Computed values

Compound & System & Theory & Remark & ΔE$_{rxn}$ (electronic) [eV] & Gibbs free energy of reaction at 200 °C and 1 bar partial pressure of each gas [eV] & Gibbs free energy of reaction at 300 °C and 1 bar partial pressure of each gas [eV] & Gibbs free energy of reaction at 400 °C and 1 bar partial pressure of each gas [eV] \\
\hline
the reaction W((CH3)3CN)2(N(CH3)2)2(g) + 6 H2O2(g) → W(s) + 12 CO(g) + 21 H2(g) + 2 N2(g) & - & rev-vdW-DF2 & this method missed its lab check, putting depositions too far uphill & 5.64 & -17.17 & -20.89 & -24.63 \\
reaction Co(CH2CHCH2)(CO)3(g) + 1/2 CH3CH(CH3)OH(g) → Co(s) + 1/2 CH3C(CH3)O(g) + 3/2 CH2CCH2(g) + 3/2 CO2(g) & - & r²SCAN+rVV10//rev-vdW-DF2 & this method missed its lab check, putting depositions too far uphill & 1.29 & -0.17 & -0.44 & -0.71 \\
reaction 10/3 ZrAl3(s) + ZrF4(g) → 13/3 ZrAl2(s) + 4/3 AlF3(s) & - & RPBE//rev-vdW-DF2 & this method missed its lab check, putting depositions too far uphill & -1.26 & -0.02 & 0.22 & 0.46 \\
reaction 11/7 Mo5Si3(s) + Mo(N(CH3)2)4(g) → 6/7 MoSi2(s) + Si3N4(s) + 8 MoC(s) + 12 H2(g) & - & RPBE//rev-vdW-DF2 & this method missed its lab check, putting depositions too far uphill & -1.61 & -9.53 & -10.62 & -11.75 \\
reaction Pt(MeCp)(CH3)3(g) + 41/4 O2(g) → Pt(s) + 9 CO2(g) + 11/2 H2(g) + 5/2 H2O(g) & - & RPBE//rev-vdW-DF2 & this method missed its lab check, putting depositions too far uphill & -40.96 & -44.53 & -45.13 & -45.75 \\
reaction ZrF$_4$(g) + 2 Si$_2$H$_6$(g) → ZrSi$_2$(s) + 2 SiF$_2$(g) + 6 H$_2$(g) & - & r²SCAN+rVV10//rev-vdW-DF2 & this method missed its lab check, putting depositions too far uphill & 2.22 & -0.68 & -1.22 & -1.76 \\
reaction Mo((CH3)3CN)2(N(CH3)2)2(g) + 2 SiH3N(CH3)2(g) → MoSi2(s) + 2 CH3C(CH2)CH3(g) + 4 CH3NCH2(g) + 6 H2(g) + N2(g) & - & RPBE//rev-vdW-DF2 & this method missed its lab check, putting depositions too far uphill & 3.59 & -4.09 & -5.44 & -6.80 \\
the reaction 7/2 W(s) + SiH(CH3)3(g) → 1/2 WSi2(s) + 3 WC(s) + 5 H2(g) & - & RPBE//rev-vdW-DF2 & not checked against measurements & 1.67 & -1.08 & -1.46 & -1.86 \\
reaction Sc(Me-amd)3(g) + SiH3CH3(g) → ScSi(s) + 3 C2H4(g) + 6 HCN(g) + 11/2 H2(g) + CH4(g) & Me-amd: N,N'-dimethylacetamidinate & RPBE//rev-vdW-DF2 & this method missed its lab check, putting depositions too far uphill & 11.61 & 0.91 & -0.97 & -2.86 \\
reaction 22 HfSi(s) + Hf(N(CH3)2)4(g) → 11 HfSi2(s) + 8 HfC(s) + 4 HfN(s) + 12 H2(g) & - & r²SCAN+rVV10//rev-vdW-DF2 & this method missed its lab check, putting depositions too far uphill & -7.65 & -16.30 & -17.49 & -18.73 \\
reaction CoCp2(g) + 2 SiH2I2(g) → CoSi2(s) + 2/3 CpH(g) + 10/3 C2H2(g) + 5/3 H2(g) + 2 I2(g) & - & RPBE//rev-vdW-DF2 & this method missed its lab check, putting depositions too far uphill & 7.24 & 3.86 & 3.23 & 2.58 \\
reaction Ni(Me-amd)2(g) + 8 O3(g) → Ni(s) + 4 CO2(g) + 4 HCN(g) + 7 H2(g) + 8 O2(g) & Me-amd: N,N'-dimethylacetamidinate & r²SCAN+rVV10//rev-vdW-DF2 & this method missed its lab check, putting depositions too far uphill & -22.36 & -32.97 & -34.86 & -36.75 \\